DFT results

formula, space group, system, method, electron affinity χ [eV]
CrMoO₆Sr₂, "C2/m, no. 12", "(201̄) surface plane, terminated by a half layer of Cr over 2 O, from the bulk band edges", HSE06, 1.98